amorphous In-Ga-Zn oxide (In:Ga:Zn = 2:1:1), O atom (bonded to 1 In, 1 Ga and 2 Zn; 3.16 Å from the defect) at an O vacancy holding one H (charge -1; as H on metal; the missing O was bonded to 1 In and 2 Ga; nearest metals Ga at 1.9 Å, In at 2.0 Å, Ga at 2.7 Å, Zn at 3.1 Å and Zn at 3.3 Å) / LAK on r²SCAN geometries (remark: such values missed their lab check; a learned potential made the glass; it may ionize in a larger cell; metals trap two of the electrons, and in HSE06 such forms are almost never as stable as charge +1) / electric quadrupole coupling constant C_Q of the O-17 nucleus 1.92 MHz
amorphous-phase InGaZnO4, O atom (bonded to 1 In, 1 Ga and 1 Zn; 2.93 Å from the defect) at an O vacancy (charge 0; the missing O was bonded to 1 In, 2 Ga and 1 Zn; nearest metals In at 1.6 Å, Zn at 2.0 Å, Ga at 2.3 Å, Ga at 2.5 Å and Ga at 2.8 Å) / LAK on r²SCAN geometries (remark: such values missed their lab check; a learned potential made the glass) / electric quadrupole coupling constant C_Q of the O-17 nucleus 4.34 MHz
amorphous In-Ga-Zn oxide (In:Ga:Zn = 1:3:2), O atom (bonded to 2 Ga and 2 Zn at 1.95 to 2.06 Å), defect-free, quenched sample 3 / r²SCAN with semicore states (remark: such values missed their lab check; a learned potential made the glass; the sign means little, as η is near 1) / electric quadrupole coupling constant C_Q of the O-17 nucleus -1.58 MHz
amorphous In-Ga oxide (In:Ga = 3:1), O atom (bonded to 2 In and 1 Ga at 1.86 to 2.17 Å), defect-free, quenched sample 4 / HSE06 on r²SCAN geometries (remark: such values missed their lab check; a learned potential made the glass) / electric quadrupole coupling constant C_Q of the O-17 nucleus 5.81 MHz
a-InGaZnO (In:Ga:Zn = 2:1:2), O atom (bonded to 1 In, 1 Ga and 1 Zn; 2.72 Å from the defect) at an O vacancy holding one H (charge -1; as H on metal; the missing O was bonded to 2 In and 2 Zn; nearest metals Zn at 2.0 Å, In at 2.1 Å, In at 2.3 Å, Zn at 2.4 Å and Ga at 2.7 Å) / r2SCAN (remark: such values missed their lab check; a learned potential made the glass; it may ionize in a larger cell; metals trap two of the electrons, and in HSE06 such forms are almost never as stable as charge +1) / electric quadrupole coupling constant C_Q of the O-17 nucleus 5.50 MHz / quadrupolar asymmetry parameter ηQ 0.14
amorphous In-Ga mixed oxide with a molar In-to-Ga ratio of 1:1, O atom (bonded to 1 In and 3 Ga at 1.89 to 2.18 Å), defect-free, quenched sample 3 / LAK on r²SCAN geometries (remark: such values missed their lab check; a learned potential made the glass; the sign means little, as η is near 1) / electric quadrupole coupling constant C_Q of the O-17 nucleus -2.67 MHz
a-InGaZnO (In:Ga:Zn = 1:1:4), O atom (bonded to 1 In, 1 Ga and 1 Zn at 1.83 to 2.14 Å), defect-free, quenched sample 3 / r2SCAN (remark: such values missed their lab check; a learned potential made the glass) / electric quadrupole coupling constant C_Q of the O-17 nucleus 5.18 MHz / quadrupolar asymmetry parameter ηQ 0.40
amorphous In-Zn mixed oxide with a molar In-to-Zn ratio of 1:1, O atom (bonded to 2 In and 2 Zn at 1.98 to 2.11 Å), defect-free, quenched sample 2 / r2SCAN (remark: such values missed their lab check; a learned potential made the glass) / electric quadrupole coupling constant C_Q of the O-17 nucleus 2.34 MHz / quadrupolar asymmetry parameter ηQ 0.78
amorphous-phase In2O3, O atom (bonded to 3 In; 2.33 Å from the defect) at interstitial H (charge +1; as a hydroxyl; nearest metals In at 2.7 Å, In at 2.7 Å, In at 2.7 Å, In at 2.8 Å and In at 2.9 Å) / r2SCAN (remark: such values missed their lab check; a learned potential made the glass) / electric quadrupole coupling constant C_Q of the O-17 nucleus 5.12 MHz / quadrupolar asymmetry parameter ηQ 0.55
amorphous In-Ga-Zn oxide (In:Ga:Zn = 2:3:1), O atom (bonded to 1 In and 2 Ga; 3.88 Å from the defect) at an O vacancy holding one H (charge +1; as H on metal; the missing O was bonded to 1 In and 2 Ga; nearest metals Ga at 1.8 Å, In at 2.2 Å, Ga at 2.9 Å, Ga at 3.4 Å and Ga at 3.6 Å) / LAK on r²SCAN geometries (remark: such values missed their lab check; a learned potential made the glass; includes a lasting rearrangement of the glass) / electric quadrupole coupling constant C_Q of the O-17 nucleus 4.63 MHz
a-InGaZnO (In:Ga:Zn = 2:1:3), O atom (bonded to 1 In, 1 Ga and 2 Zn; 3.36 Å from the defect) at an O vacancy holding two H (charge 0; as two H on metals; the missing O was bonded to 1 In and 2 Zn; nearest metals Zn at 2.2 Å, In at 2.2 Å, Zn at 2.4 Å, In at 2.9 Å and Zn at 3.2 Å) / LAK on r²SCAN geometries (remark: such values missed their lab check; a learned potential made the glass) / electric quadrupole coupling constant C_Q of the O-17 nucleus 1.97 MHz
a-InGaZnO (In:Ga:Zn = 10:1:1), O atom (bonded to 3 In and 1 Zn; 3.95 Å from the defect) at interstitial H (charge +1; as a hydroxyl; nearest metals Zn at 2.2 Å, In at 2.5 Å, In at 2.6 Å, In at 2.7 Å and In at 2.9 Å) / HSE06 on r²SCAN geometries (remark: such values missed their lab check; a learned potential made the glass) / electric quadrupole coupling constant C_Q of the O-17 nucleus 2.14 MHz
amorphous In-Ga mixed oxide with a molar In-to-Ga ratio of 1:5, O atom (bonded to 1 In and 2 Ga; 2.79 Å from the defect) at interstitial H (charge -1; as H on metal; nearest metals Ga at 1.6 Å, Ga at 2.0 Å, Ga at 2.4 Å, In at 3.1 Å and Ga at 3.2 Å) / LAK on r²SCAN geometries (remark: such values missed their lab check; a learned potential made the glass; usually not the lowest form at this charge; the sign means little, as η is near 1) / electric quadrupole coupling constant C_Q of the O-17 nucleus 4.74 MHz
amorphous In-Ga-Zn oxide (In:Ga:Zn = 3:1:1), O atom (bonded to 4 In; 2.99 Å from the defect) (the higher in coupling of 2 such) at interstitial H (charge -1; as H on metal; nearest metals In at 2.0 Å, In at 2.0 Å, In at 2.8 Å, In at 2.9 Å and In at 3.0 Å) / r2SCAN (remark: such values missed their lab check; a learned potential made the glass; usually not the lowest form at this charge; includes a lasting rearrangement of the glass) / electric quadrupole coupling constant C_Q of the O-17 nucleus 2.65 MHz / quadrupolar asymmetry parameter ηQ 0.42
a-InGaZnO (In:Ga:Zn = 1:2:1), O atom (bonded to 2 In, 1 Ga and 1 Zn; 3.92 Å from the defect) at interstitial H (charge -1; as H on metal; nearest metals Ga at 1.7 Å, Zn at 1.7 Å, Ga at 2.5 Å, Zn at 2.7 Å and Ga at 3.0 Å) / LAK on r²SCAN geometries (remark: such values missed their lab check; a learned potential made the glass; usually not the lowest form at this charge; includes a lasting rearrangement of the glass) / electric quadrupole coupling constant C_Q of the O-17 nucleus -1.47 MHz
a-InGaZnO (In:Ga:Zn = 1:1:2), O atom (bonded to 1 Ga and 3 Zn at 1.86 to 2.02 Å), defect-free, quenched sample 5 / LAK on r²SCAN geometries (remark: such values missed their lab check; a learned potential made the glass) / electric quadrupole coupling constant C_Q of the O-17 nucleus 2.87 MHz